We ran HSE06 on Li$_{3}$MgRh$_{4}$Zn$_{4}$ (Cm, no. 8) and found that its mean density of states in a window of roughly ±0.4 eV centred on E$_{F}$ is 0.260 states/eV per atom.
We ran r2SCAN on 4Hc-TaSe2 (P63mc) (+0.5% biaxial strain in the (0001) plane) and found that its mean density of states in a window of roughly ±0.4 eV centred on E$_{F}$ is 0.641 states/eV per atom.
When AsSb (Pmma, no. 51) (Pmma ordering, 33% unlike pairs) is calculated with r2SCAN+rVV10 (remark: doubtful), the mean density of states in a window of roughly ±0.4 eV centred on E$_{F}$ is 0.179 states/eV per atom.
When ordered Hf$_{0.2}$Zr$_{0.8}$SeTe (P3m1, no. 156) (uniaxial strain ε = -1.5% along [1$\bar{1}$00]) is calculated with r2SCAN+rVV10, the mean density of states in a window of roughly ±0.4 eV centred on E$_{F}$ is 0.224 states/eV per atom, the ΔE vs. the undeformed cell is 1.755 meV/atom and the stress along the uniaxial loading direction (positive for tension) is -1.221 GPa.
When ordered Hf$_{0.5}$Ti$_{0.5}$Pd$_{3}$ (P4/mmm, no. 123) is calculated with MGGAC (remark: doubtful: the average over energy may be far from the value at the Fermi level itself, and can even change the other way), the mean density of states in a window of roughly ±0.4 eV centred on E$_{F}$ is 0.626 states/eV per atom.
We ran PBEsol on Fe$_{8}$MnNiPd$_{2}$ (Pmm2, no. 25) (uniaxial strain ε = +1.2% along [001]) (remark: doubtful) and found that its mean density of states in a window of roughly ±0.4 eV centred on E$_{F}$ is 1.118 states/eV per atom, its spin polarization P close to the Fermi level is -22.02 %, its largest local spin magnetic moment μ$_{spin}$ is 2.673 Bohr magnetons, its ΔE vs. the undeformed cell is 0.705 meV/atom and its stress along the uniaxial loading direction (positive for tension) is 1.687 GPa.
When AlIn$_{5}$N$_{3}$P$_{3}$ (P3m1, no. 156) is calculated with MS-B86bl, the mean density of states in a window of roughly ±0.4 eV centred on E$_{F}$ is 0.057 states/eV per atom.
We ran MS1 on IrSn$_{2}$U (Immm, no. 71) and found that its mean density of states in a window of roughly ±0.4 eV centred on E$_{F}$ is 0.836 states/eV per atom, its spin polarization P close to the Fermi level is 56.35 % and its largest local spin magnetic moment μ$_{spin}$ is 2.538 Bohr magnetons.
We ran r2SCAN on Ge$_{3}$V$_{5}$ (P6$_{3}$/mcm, no. 193) (uniaxial strain ε = -2% along [1$\bar{1}$00]) (remark: doubtful) and found that its mean density of states in a window of roughly ±0.4 eV centred on E$_{F}$ is 0.691 states/eV per atom, its spin polarization P close to the Fermi level is 11.73 %, its largest local spin magnetic moment μ$_{spin}$ is 1.080 Bohr magnetons, its ΔE vs. the undeformed cell is 4.358 meV/atom and its stress along the uniaxial loading direction (positive for tension) is -4.929 GPa.
When C14 Co$_{2}$Ta (uniaxial strain ε = +1.5% along [11$\bar{2}$0]) is calculated with LDA, the mean density of states in a window of roughly ±0.4 eV centred on E$_{F}$ is 1.439 states/eV per atom.
We ran HSE12+SOC on ordered Hf$_{1.5}$Zr$_{3}$Ti$_{1.5}$FeSe$_{2}$ (P31m, no. 157) (under an applied pressure of 1.5 GPa) and found that its mean density of states in a window of roughly ±0.4 eV centred on E$_{F}$ is 0.413 states/eV per atom.
We ran LDA on C$_{2}$Hf$_{3}$ScTe$_{2}$ (P$\bar{6}$m2, no. 187) and found that its mean density of states in a window of roughly ±0.4 eV centred on E$_{F}$ is 0.331 states/eV per atom.
When UCo2Si2 (Fmmm) is calculated with PBEsol, the mean density of states in a window of roughly ±0.4 eV centred on E$_{F}$ is 1.667 states/eV per atom and the largest local spin magnetic moment μ$_{spin}$ is 1.295 Bohr magnetons.
When ordered Ni$_{5}$Sn$_{0.5}$Si$_{0.5}$Se$_{2}$ (Cmmm, no. 65) is calculated with rev-vdW-DF2, the mean density of states in a window of roughly ±0.4 eV centred on E$_{F}$ is 0.614 states/eV per atom.
We ran SOGGA on Al$_{4}$Cu$_{2}$NbW (C222, no. 21) (P$\bar{4}$m2-type ordering) and found that its mean density of states in a window of roughly ±0.4 eV centred on E$_{F}$ is 0.607 states/eV per atom.
When O$_{5}$TaW (C2/c, no. 15) is calculated with PBEsol, the mean density of states in a window of roughly ±0.4 eV centred on E$_{F}$ is 0.384 states/eV per atom.
We ran LDA on Co$_{4}$Pt$_{7}$ (P$\bar{1}$, no. 2) (remark: doubtful: the average over energy may be far from the value at the Fermi level itself, and can even change the other way) and found that its mean density of states in a window of roughly ±0.4 eV centred on E$_{F}$ is 1.270 states/eV per atom.
When La2Y2PtCu3 (Cm) is calculated with PBEsol, the mean density of states in a window of roughly ±0.4 eV centred on E$_{F}$ is 0.864 states/eV per atom and the relative energy vs. the Pmm2 ordering with 75% heteroatomic pairs is -4.145 meV/atom.
We ran r2SCAN on Ta2NbW8 (C2/m) and found that its mean density of states in a window of roughly ±0.4 eV centred on E$_{F}$ is 0.408 states/eV per atom.
When Si3C2Sn (P3m1) (+1.5% biaxial strain in the (0001) plane, other dimensions held) is calculated with PBEsol, the mean density of states in a window of roughly ±0.4 eV centred on E$_{F}$ is 0.126 states/eV per atom, the ΔE vs. the undeformed cell is 6.137 meV/atom and the direction-averaged in-plane stress σ$_{ip}$ (positive for tension) is 4.174 GPa.
When La4ZnCd2HgSi4 (C2) (at 1.5 GPa) is calculated with BLYP, the mean density of states in a window of roughly ±0.4 eV centred on E$_{F}$ is 0.628 states/eV per atom.
When ordered PtS$_{0.2}$Se$_{1.6}$Te$_{0.2}$ (P3m1, no. 156) is calculated with LDA, the mean density of states in a window of roughly ±0.4 eV centred on E$_{F}$ is 0.295 states/eV per atom.
When NbS$_{4}$Ti (C2/m, no. 12) is calculated with LDA, the mean density of states in a window of roughly ±0.4 eV centred on E$_{F}$ is 0.364 states/eV per atom.
When Sn7Ge5Si2 (Cm) is calculated with PBEsol, the mean density of states in a window of roughly ±0.4 eV centred on E$_{F}$ is 0.084 states/eV per atom.